Simulation summary

| compound | space group | case | method | remark | total spin magnetic moment of the cell [μB] | maximum atom-resolved spin moment [μB] |
|---|---|---|---|---|---|---|
| ordered Sc0.8Ga0.2N | No. 166 | V_Ga⁰, supercell of 40 atoms | r²SCAN | doubtful: the moment doesn't fit the electron count, so bands are partly filled on this k-mesh | 1.845 | 0.200 |
| willemite-II Si3N4 | No. 220 | V_N⁰, supercell of 28 atoms | PBEsol | - | 1 | 0.044 |
| TiSi2O6 | C222 | N substituting for O (next to 2 Si), 4.17% N | PBE | - | 1 | 0.903 |
| Ga3AlN2P2 | P3m1 | Pb substituting for Al, 1 in 4 | LDA | doubtful | 0.303 | 0.042 |
| WO3 | No. 123 | V_O⁰ (site 2 of 2), biaxial ε∥ = -1% on (001), 32 atoms/cell | PBE | doubtful | 0.378 | 0.071 |
| ordered In0.5Al0.5P | No. 160 | V_Al⁰ (site 2 of 4), supercell of 48 atoms | r2SCAN+D3(BJ)-ATM | doubtful: the moment doesn't fit the electron count, so bands are partly filled on this k-mesh | 2.75 | 0.314 |
| cubic K2SiF6 | - | V_K⁰, supercell of 36 atoms | LDA | - | 1 | 0.045 |
| Na6MnCl8 | No. 225 | Mg_Na, 16.7% Mg substitution | LDA | doubtful: the moment doesn't fit the electron count, so bands are partly filled on this k-mesh | 4.455 | 3.895 |
| rock-salt GaN | Fm-3m | neutral N interstitial, 32-atom cell | WC | doubtful: the moment doesn't fit the electron count, so bands are partly filled on this k-mesh | 0.561 | 0.134 |
| wurtzite InN | - | C_N, 5.56% C substitution | PBEsol | doubtful | 0.357 | 0.057 |
| ZnIn2Se4 | No. 82 | Hf_In (site 1 of 2), 10% Hf doping, -1% biaxial strain in the (001) plane | HSE06 | doubtful | 0.999 | 0.021 |
| Cd5HgS6 | No. 156 | P_S (site 1 of 6), sublattice concentration 1/18 | r²SCAN | doubtful: the moment doesn't fit the electron count, so bands are partly filled on this k-mesh | 0.712 | 0.190 |
| ordered In0.2Ga0.6Al0.2As | No. 8 | Fe_Ga (site 2 of 3), sublattice concentration 1/9 | LDA | doubtful: the moment doesn't fit the electron count, so bands are partly filled on this k-mesh | 3.408 | 2.715 |
| ordered W0.5Mo0.5SeS | No. 156 | Bi_S (site 2 of 4), sublattice concentration 1/12 | r2SCAN+rVV10 | doubtful: the moment doesn't fit the electron count, so bands are partly filled on this k-mesh | 0.874 | 0.128 |
| ScGe2SbTe5 | P3m1 | neutral Sb vacancy, 36-atom cell | PBE+rVV10L | doubtful: the moment doesn't fit the electron count, so bands are partly filled on this k-mesh | 0.531 | 0.037 |
| YTaO4 | No. 4 | Y_i⁰, supercell of 24 atoms | RPBE | - | 1 | 0.360 |
| ordered La2S1.5Te1.5 | No. 8 | I_Te (site 3 of 3), sublattice concentration 1/9 | PBE+D3(BJ) | doubtful: the moment doesn't fit the electron count, so bands are partly filled on this k-mesh | 0.578 | 0.025 |
| B3Al3P5As | No. 25 | V_P⁰ (site 2 of 3), supercell of 24 atoms | PBE | doubtful: the moment doesn't fit the electron count, so bands are partly filled on this k-mesh | 0.690 | 0.038 |
| CaCdMo2O8 | I-4 | Ta substituting for Mo (site 2 of 2), 1 in 4 | PBEsol+U | - | 1 | 0.132 |
| wurtzite MgTe | No. 186 | V_Mg⁰, supercell of 36 atoms | r2SCAN+D4 | - | 2 | 0.227 |
| hexagonal CrSi2 | - | Nb_Cr, sublattice concentration 1/9 | r²SCAN | - | 0.937 | 0.345 |
| tetragonal BiOBr | - | V_Br⁰, supercell of 24 atoms | LDA | doubtful: the moment doesn't fit the electron count, so bands are partly filled on this k-mesh | 0.529 | 0.097 |
| GaScAl2O6 | No. 146 | Ge_Sc, sublattice concentration 1/4 | PBE | - | 1 | 0.666 |
| ordered MoS0.5Se1.5 | No. 156 | Sb_Se (site 3 of 3), sublattice concentration 1/12 | HSE06 | doubtful | 0.499 | 0.078 |
| ordered GaP0.5As0.5 | No. 115 | V_P⁰, supercell of 32 atoms | rSCAN | doubtful | 0.333 | 0.038 |
| Y2Sc2In3N7 | Imm2 | C substituting for N (site 1 of 7), 14.3% C | LDA | doubtful | 0.233 | 0.063 |
| ZnInGaO4 | R3m | neutral Ga vacancy, 28-atom cell | PBEsol | - | 3 | 0.379 |
| ilmenite MgSnO3 | - | In_Sn, sublattice concentration 1/8 | PBEsol | - | 1 | 0.103 |
| GeSi2N4 | No. 11 | C_N (site 3 of 4), sublattice concentration 1/16 | LDA | - | 0.999 | 0.340 |
| ordered ZnSe0.5Te0.5 | No. 160 | Bi_Se, 14.3% Bi substitution | PBE | doubtful: the moment doesn't fit the electron count, so bands are partly filled on this k-mesh | 0.777 | 0.170 |
| ZrSiC2 | No. 160 | B_C (next to 1 Si), +3.6% biaxial strain in the (0001) plane (indexed on the ordered cell), 1 in 14 | LDA | - | 0.987 | 0.365 |
| ScInAl2N4 | Pm | neutral Sc interstitial, 32-atom cell | PBE | doubtful | 0.236 | 0.028 |